Q: What does GGA-PBEsol give for SnZr2HfC4 (P3m1, no. 156)?
A: The elastic constant C13 is 113.0 GPa, the elastic constant C33 is 204.9 GPa, the elastic constant C44 is 41.75 GPa, the Poisson's ratio (Hill average) is 0.357, the longitudinal speed of sound in a polycrystal is 5.563 km/s and the transverse speed of sound in a polycrystal is 2.622 km/s.